Calculations on CdSn5Te2S4 in No. 12 with BEEF-vdW (remark: doubtful: it includes the strain energy of another functional's geometry) yield an energy of mixing from CdSn5Te6 and CdSn5S6 in the C2/m structure of 36.64 meV/atom.
With WC, we obtain for CdSn5Te5S in No. 8 (remark: doubtful: it includes the strain energy of another functional's geometry) an energy of mixing from CdSn5Te6 and CdSn5S6 in the C2/m structure of 28.77 meV/atom.